TmNbSi (#129) was studied in r2SCAN, where its formation energy equals -0.72 eV/atom.

rock-salt SnAs (Fm-3m) was studied in r2SCAN, where its density equals 6.77 g/cm³, its energy above competing phases equals 29 meV/atom, its cohesive energy equals 3.11 eV/atom and its states at Fermi level equals 0.31 per eV per atom.